Compound; Symmetry; Theory; Remark; Energy of mixing from NbO2 and NbS2 in the R3m structure [meV/atom]
Nb2SO3; Pm, No. 6; rVV10; doubtful: the cell and its end members may not have kept one structure; 23.82